According to r2SCAN+rVV10, the reaction SbH3(g) → SbH2* + H* (dissociative adsorption; SbH2 goes to the Al atom and H to the As atom) at two bonded surface atoms (bare Al and bare As) on clean AlAs(110) (1.36 nm² cell) (remark: charges from the smooth valence density) has an atoms-in-molecules (Bader) charge on the reacting arsenic in the activated complex of -1.34 e, an atoms-in-molecules (Bader) charge on the reacting aluminum in the activated complex of 1.93 e, an atoms-in-molecules (Bader) charge on the reacting antimony in the activated complex of 0.38 e and an atoms-in-molecules (Bader) charge on the reacting hydrogen in the activated complex of -0.39 e.